Computed values

Within GGA-PBE, a two-dimensional (2D) nanosheet of tungsten telluride (WTe2) is found to have a theoretical band gap of 1.23 eV.